Simulation summary

RhSbSe (space group No. 198); r²SCAN; rms displacement along one axis (Se, 0 K) 3.6 pm; rms displacement along one axis (Se, 300 K) 6.5 pm; rms displacement along one axis (Rh, 0 K) 3.2 pm; rms displacement along one axis (Rh, 300 K) 5.9 pm; rms displacement along one axis (Sb, 0 K) 3.2 pm; rms displacement along one axis (Sb, 300 K) 6.3 pm
Ga4CaBaO8 (space group No. 44); r²SCAN; rms displacement along one axis (Ba, 0 K) 4.0 pm; rms displacement along one axis (Ba, 300 K) 10.0 pm
orthorhombic-I hafnia (space group No. 61); r²SCAN; rms displacement along one axis (O, 0 K) 5.1 pm; rms displacement along one axis (O, 300 K) 6.6 pm; rms displacement along one axis (Hf, 0 K) 2.6 pm; rms displacement along one axis (Hf, 300 K) 5.0 pm
NbTaLi2O6 (space group No. 146); r²SCAN; rms displacement along one axis (Li, 0 K) 8.8 pm; rms displacement along one axis (Li, 300 K) 11.7 pm; rms displacement along one axis (O, 0 K) 5.5 pm; rms displacement along one axis (O, 300 K) 7.7 pm; rms displacement along one axis (Nb, 0 K) 3.2 pm; rms displacement along one axis (Nb, 300 K) 5.8 pm